Q: What does DFT (PBEsol) give for substitutional Zn on the Ga site (Zn_Ga) in zinc-blende GaP (q = -1)?
A: The distance from Zn to P (the 4 nearest P) is 2.34 Å and the stretching force constant between Zn and P (the 4 nearest P) is 5.1 eV/Å².

Task: estimate the hybrid DFT (HSE06) result for Zn on Al's site in zinc-blende AlP [F-43m] (charge -1).
Answer: distance from Zn to P (the 4 nearest P) 2.38 Å and stretching force constant between Zn and P (the 4 nearest P) 4.5 eV/Å²